DFT results

CH$_2$CHCC* → CHCHCC* + H* on Mo(321)
functional: harmonic transition-state theory on rev-vdW-DF2
remark: this method missed its lab check on barriers
log10 k$_f$(200 °C) in s⁻¹: 8.6
log10 k$_f$(300 °C) in s⁻¹: 9.4
log10 k$_f$(400 °C) in s⁻¹: 10.0
log10 of the site-normalized backward rate constant in s⁻¹ at unit coverages, 300 °C: 4.8

CNH$_2$* → CNH* + H* on Ru(0001)
functional: harmonic transition-state theory on optB88-vdW//rev-vdW-DF2
remark: the same calculation in rev-vdW-DF2 missed its lab check on barriers
log10 k$_f$(200 °C) in s⁻¹: 2.4
log10 k$_f$(300 °C) in s⁻¹: 4.3
log10 k$_f$(400 °C) in s⁻¹: 5.7
log10 of the site-normalized backward rate constant in s⁻¹ at unit coverages, 300 °C: 4.2